Bi diffusion along the Σ5 (310)[001] symmetric tilt grain boundary in fcc Rh
functional: RPBE
remark: the same calculation in r2SCAN missed its lab check
E_seg relative to the most stable bulk Rh site (negative = bound): -1.13 eV